Q: What does HISS give for a vacant O site with 2 N occupying 2 adjacent O sites, near the amorphous Al2O3/amorphous InGaZnO4 interface (a-Al2O3 side of interface 1, d = 1.2 Å) (remark: one site in one model; a metastable level in HSE06; the defect moves or rebonds away from this site; includes a wider rearrangement of the stack; an unsure charge correction; the same calculation in HSE06 missed its lab check)?
A: The (+4/+3) charge transition level above the a-InGaZnO4 VBM is 2.22 eV.

Task: estimate the DFT-PBEsol result for the band of the rock of CH3 bonded to Si (the highest in wavenumber of 3 such; 3 modes per cell) at the reacting site before the step O-SiMe3* + Si2Cl6 → O-Si(SiCl3)Cl2* + SiMe3Cl (earlier: SiMe3(NMe2) binds at O-H and loses NMe2 as HNMe2; SiCl3 = trichlorosilyl) on SiO2(101) (α-cristobalite, 4.9 single silanols/nm²) (1.6 nm² surface cell) (remark: not checked against measurements; rough, from few k-points).
Answer: in-plane IR intensity per cell (x + y) 380 km/mol